Calculated properties

Zn3S2F2 (Cm) / r²SCAN / formation energy -1.55 eV per atom